Ru(DMBD)(CO)3/O2/NH3 ABC-type thermal ALD process for Ru on Ru(0001), doses: 10 Pa for 2 s then 100 Pa for 10 s then 100 Pa for 10 s, with 5 s purges, dmbd: 2,3-dimethylbutadiene by a mean-field microkinetic model on optB88-vdW//rev-vdW-DF2 (worse than guessing on published processes) (remark: this model missed its lab check; the model has no sink for the precursor's carbon, so any that stays limits growth; no sign that the precursor is stable; the window has gaps) → upper temperature limit of the ALD window (scanned from 50 to 400 °C) 400 °C
RhSi growth on the Si-terminated (011) surface of MnP-type RhSi (lattice parameters b < a < c) by thermal ALD with Rh(CH2CHCH2)(CO)2 first and SiH4 second, doses: 10 Pa for 2 s then 100 Pa for 10 s, with 5 s purges by a mean-field microkinetic model on optB88-vdW//rev-vdW-DF2 (worse than guessing on published processes) (remark: this model missed its lab check; growth from the precursor alone may be false; the model has no sink for the precursor's carbon, so any that stays limits growth; no sign that the precursor is stable; a dose's limit may be the assumed depth at some temperatures) → upper temperature limit of the ALD window (scanned from 50 to 400 °C) 350 °C
thermal ALD of Ir on Ir(111) from Ir(EtCp)(chd), then NH3, doses: 10 Pa for 2 s then 100 Pa for 10 s, with 5 s purges, chd: 1,3-cyclohexadiene by a mean-field microkinetic model on rev-vdW-DF2 (worse than guessing on published processes) (remark: this model missed its lab check; the model has no sink for the precursor's carbon, so any that stays limits growth; no sign that the precursor is stable; rests on which adsorbates are assumed to crowd each other; the precursor may go on decomposing, so the real window may end far lower; the film may be impure) → upper temperature limit of the ALD window (scanned from 50 to 400 °C) 400 °C
Rh growth on Rh(111) by thermal ALD with (1,3-cyclohexadiene)(ethylcyclopentadienyl)rhodium followed by N2H4, doses: 10 Pa for 2 s then 100 Pa for 10 s, with 5 s purges, chd: 1,3-cyclohexadiene by a mean-field microkinetic model on optB88-vdW//rev-vdW-DF2 (worse than guessing on published processes) (remark: this model missed its lab check; the model has no sink for the precursor's carbon, so any that stays limits growth; no sign that the precursor is stable) → upper temperature limit of the ALD window (scanned from 50 to 400 °C) 400 °C
thermal ALD of Ni2Si on Ni-terminated δ-Ni2Si(100) (axes b < a < c) from Ni(dmap)2, then SiHCl3, then H2, doses: 10 Pa for 2 s then 100 Pa for 10 s then 100 Pa for 10 s, with 5 s purges, dmap: 1-dimethylamino-2-propoxide by a mean-field microkinetic model on r2SCAN+rVV10//rev-vdW-DF2 (worse than guessing on published processes) (remark: this model missed its lab check; growth from the precursor alone may be false; the model has no sink for the precursor's carbon, so any that stays limits growth; no sign that the precursor is stable; some by-products' volatility is assumed; the window has gaps; a dose's limit may be the assumed depth at some temperatures) → upper temperature limit of the ALD window (scanned from 50 to 400 °C) 400 °C
thermal ALD of NiSi2 on Si-terminated NiSi2(111) from Ni(tmeda)Cl2, then SiH2Cl2, doses: 10 Pa for 2 s then 100 Pa for 10 s, with 5 s purges, tmeda: tetramethylethylenediamine by a mean-field microkinetic model on r2SCAN+rVV10//rev-vdW-DF2 (worse than guessing on published processes) (remark: this model missed its lab check; growth from the precursor alone may be false; the model has no sink for the precursor's carbon, so any that stays limits growth; no sign that the precursor is stable; some by-products' volatility is assumed; the precursor may be bound too weakly, as this method favours another spin; saturation is unsure, as dense layers rebuild the surface; a dose's limit may be the assumed depth at some temperatures) → upper temperature limit of the ALD window (scanned from 50 to 400 °C) 400 °C
thermal ALD of IrAl on Al/Ir-terminated IrAl(110) from Ir(C2H4)2Cp, then Al(N(CH3)2)3, then H2, doses: 10 Pa for 2 s then 100 Pa for 10 s then 100 Pa for 10 s, with 5 s purges by a mean-field microkinetic model on optB88-vdW//rev-vdW-DF2 (worse than guessing on published processes) (remark: this model missed its lab check; the model has no sink for the precursor's carbon, so any that stays limits growth; no sign that the precursor is stable) → upper temperature limit of the ALD window (scanned from 50 to 400 °C) 300 °C
thermal ALD of CoSi2 on Si-terminated CoSi2(111) from Co(tmeda)Cl2, then SiH4, then H2, doses: 10 Pa for 2 s then 100 Pa for 10 s then 100 Pa for 10 s, with 5 s purges, tmeda: tetramethylethylenediamine by a mean-field microkinetic model on optB88-vdW//rev-vdW-DF2 (worse than guessing on published processes) (remark: this model missed its lab check; growth from the precursor alone may be false; the precursor already loosens a ligand as it lands; the model has no sink for the precursor's carbon, so any that stays limits growth; no sign that the precursor is stable; some by-products' volatility is assumed; saturation is unsure, as dense layers rebuild the surface; a dose's limit may be the assumed depth at some temperatures) → upper temperature limit of the ALD window (scanned from 50 to 400 °C) 400 °C
thermal Mo ALD on Mo(110) using sequential pulses of CpMo(CO)2(allyl), O2 and CH3OH, doses: 10 Pa for 2 s then 100 Pa for 10 s then 100 Pa for 10 s, with 5 s purges by a mean-field microkinetic model on rev-vdW-DF2 (worse than guessing on published processes) (remark: this model missed its lab check; the precursor already loosens a ligand as it lands; the model has no sink for the precursor's carbon, so any that stays limits growth; no sign that the precursor is stable; saturation is unsure, as dense layers rebuild the surface; rests on which adsorbates are assumed to crowd each other; the precursor may go on decomposing, so the real window may end far lower; the film may be impure) → upper temperature limit of the ALD window (scanned from 50 to 400 °C) 400 °C
thermal ALD of NiSi on Ni/Si-terminated NiSi(111) from Ni(tmeda)Cl2, then SiH4, then H2, doses: 10 Pa for 2 s then 100 Pa for 10 s then 100 Pa for 10 s, with 5 s purges, tmeda: tetramethylethylenediamine by a mean-field microkinetic model on RPBE//rev-vdW-DF2 (worse than guessing on published processes) (remark: this model missed its lab check; growth from the precursor alone may be false; the model has no sink for the precursor's carbon, so any that stays limits growth; no sign that the precursor is stable; some by-products' volatility is assumed; the precursor may be bound too weakly, as this method favours another spin; a dose's limit may be the assumed depth at some temperatures) → upper temperature limit of the ALD window (scanned from 50 to 400 °C) 400 °C
thermal ALD of PtSi on Si-terminated PtSi(011) (axes b < a < c) from PtCl2(CO)2, then SiH4, then H2, doses: 10 Pa for 2 s then 100 Pa for 10 s then 100 Pa for 10 s, with 5 s purges by a mean-field microkinetic model on rev-vdW-DF2 (worse than guessing on published processes) (remark: this model missed its lab check; growth from the precursor alone may be false; the model has no sink for the precursor's carbon, so any that stays limits growth; no sign that the precursor is stable; some by-products' volatility is assumed; saturation is unsure, as dense layers rebuild the surface; a dose's limit may be the assumed depth at some temperatures) → upper temperature limit of the ALD window (scanned from 50 to 400 °C) 400 °C
thermal ALD of RhAl on Al/Rh-terminated RhAl(110) using RhF6, Al(CH3)3 and H2 in sequence, doses: 10 Pa for 2 s then 100 Pa for 10 s then 100 Pa for 10 s, with 5 s purges by a mean-field microkinetic model on r2SCAN+rVV10//rev-vdW-DF2 (worse than guessing on published processes) (remark: this model missed its lab check; saturation is unsure, as dense layers rebuild the surface; the window has gaps; a dose's limit may be the assumed depth at some temperatures; near this end, the cycles swing, perhaps falsely, and their mean is taken) → upper temperature limit of the ALD window (scanned from 50 to 400 °C) 400 °C